Within DFT (r2SCAN), BaSn(PO4)2 (P-3, trigonal) is found to have an average electron effective mass of 0.67 m_e.

Within DFT (r2SCAN), Y5CuW8O32 (C2, monoclinic) is found to have an average electron effective mass of 2.80 m_e.

ordered Mg0.5Zn0.5O (Pna21, orthorhombic) was studied in DFT (r2SCAN), where its average electron effective mass equals 0.32 m_e.

Within DFT (r2SCAN), BaCeTcN4 (P21/m, monoclinic) is found to have an average electron effective mass of 1.90 m_e.

Within r²SCAN+rVV10, Rb3NpS4 (P2/c, monoclinic) is found to have an average electron effective mass of 4.40 m_e.

CdCrF5 (C2/c, monoclinic) was studied in r²SCAN+U, where its average electron effective mass equals 1.90 m_e.

Within DFT (r2SCAN), Cs3AlTi2O7 (C2/c, monoclinic) is found to have an average electron effective mass of 23.00 m_e.

K6NbTlAs4 (Pnma, orthorhombic) was studied in r²SCAN+rVV10, where its average electron effective mass equals 1.50 m_e.

Within r²SCAN+rVV10, C2H5NO (R3c, rhombohedral) is found to have an average electron effective mass of 2.40 m_e.

Within DFT (r2SCAN), Ag3(PF6)Br2 (C2/m) is found to have an average electron effective mass of 0.48 m_e.

Within r²SCAN+rVV10, AgMg2InSe4 (Cm, monoclinic) is found to have an average electron effective mass of 0.16 m_e.

Within DFT (r2SCAN), ordered Ba0.5Ca0.5F2 (I41/amd, tetragonal) is found to have an average electron effective mass of 0.55 m_e.